First-principles data

[r2SCAN+rVV10] Hf2Ge(112)/platinum disulfide (0001) interface: closest atomic contact across the interface = 2.39 Å, interface dipole potential step ΔV = -2.31 eV
[r2SCAN with hybrid band edges] amorphous Ca0.9Hf0.1O1.1 on 4H-SiC (remark: a learned potential made the glass): hole tunneling barrier = 2.757 eV
[r2SCAN+rVV10] tungsten disilicide (101)/zinc germanium phosphide (110) interface: closest atomic contact across the interface = 2.25 Å, interface dipole potential step ΔV = 0.42 eV
[r2SCAN+rVV10] Pm-3m Sc3InN(100) on R-3m Bi2GeTe4(0001) (remark: this method failed a lab check: work of separation): work per unit area to separate the interface into two free surfaces = 2.20 J/m2
[hybrid DFT (HSE06)] Cl as an interstitial at the interface of Er3Si5(11-21) on Si(001), 1.69×10¹⁴ per cm² (remark: another sort of site lies lower; a nearly equal site gives another shift; a lone dopant may differ; an idealized interface; the same calculation in r2SCAN failed its lab check): E_seg (from bulk Si) = -3.89 eV, segregation energy E_seg from the Er3Si5 interior = -2.20 eV, ΔE for impurity transfer (bulk Si → bulk Er3Si5) = -1.69 eV
[r2SCAN+rVV10] indium antimonide (110)/tetraindium tritelluride (010) interface: work per unit area to separate the interface into two free surfaces = 0.36 J/m2, closest atomic contact across the interface = 3.00 Å, interface dipole potential step ΔV = 0.23 eV
[a dielectric-dependent hybrid+SOC] β-Ga2O3/β-Al0.25In0.25Ga1.5O3 interface, pseudomorphic on β-Al0.25In0.25Ga1.5O3(−201) (remark: this method failed a lab check: barrier for holes): valence band lineup (β-Ga2O3 measured from β-Al0.25In0.25Ga1.5O3) = -0.076 eV
[r2SCAN+rVV10] CuAu(101)/zinc metatitanate (0001) (ilmenite structure) interface (remark: this method failed a lab check: a work of adhesion's change between two substrates): reversible work per unit area to separate the interface into two free surfaces = 1.11 J/m2, adhesion work (no more than twice the surface energy of the metal) = 1.11 J/m2, equilibrium contact angle = 102 degrees